Simulation summary

DFT (r2SCAN) run on cubic CoRhGaAl [F-43m, No. 216] finished: PDOS(EF) of cobalt 3d orbitals per eV per atom of Co = 0.32, PDOS(EF) of rhodium 4d orbitals per eV per atom of Rh = 0.28, PDOS(EF) of gallium 4s orbitals per eV per atom of Ga = 0.013, PDOS(EF) of gallium 4p orbitals per eV per atom of Ga = 0.14, PDOS(EF) of aluminum 3p orbitals per eV per atom of Al = 0.12
DFT (r2SCAN) run on orthorhombic HfTiSi2 [Pmn21, No. 31] finished: PDOS(EF) of hafnium 5d orbitals per eV per atom of Hf = 0.28, PDOS(EF) of titanium 3d orbitals per eV per atom of Ti = 0.46, PDOS(EF) of silicon 3p orbitals per eV per atom of Si = 0.048